DFT results

ZnPdScF7 (space group #47) / r2SCAN / formation energy from the elements: -2.7 eV atom⁻¹